First-principles data

GGA-PBEsol run on open-framework Si (Si24) (space group #63), Pb(Si) (site 3 of 3), 1 in 60 finished: computed largest eigenvalue gap in the neighborhood of the Fermi level = 0.361 eV, computed electronic gap between occupied and empty levels = 0.361 eV [experimental value: undoped Si (orthorhombic o-Si24 (CAS zeolite type), Cmcm): band gap 1.3 eV (quasidirect, approximate)]
optB88-vdW run on LaIr2Ge2 (space group #129) finished: electronic density of states near the Fermi level (within about 0.4 eV) = 0.530 states/eV per atom
GGA-PBEsol run on SrPbPt2F12 (space group #166) (remark: doubtful) finished: electron band mass = 1.32 m_0
r2SCAN meta-GGA run on Y5CuGa4 (space group P4/mmm), (110) surface, 9.8 Å film finished: work function = 3.43 eV
HSE06 hybrid DFT run on Hf4VC5, (001)-oriented film, about 11 Å thick ({100} on the underlying cubic axes), with B for the outermost C (remark: doubtful) finished: electronic density of states near the Fermi level (within about 0.2 eV) = 0.305 states/eV per atom
GGA-PBEsol run on ZrAg4, (110)-oriented film, about 14 Å thick ({210} on the underlying cubic axes) finished: electronic density of states near the Fermi level (within about 0.2 eV) = 0.415 states/eV per atom
PBEsol+DMFT run on MnTi3C2As2 (space group P3m1), B substituting for C (next to 3 Mn and 3 Ti), 1 in 8 finished: largest paramagnetic-state d-shell local moment at long times = 1.844 Bohr magnetons, maximum instantaneous local moment of a d shell = 2.538 Bohr magnetons
SevenNet-l3i5 (machine-learned potential) run on CoNiGe2 (space group Pmn21) finished: volume = 13.4 Å³ per atom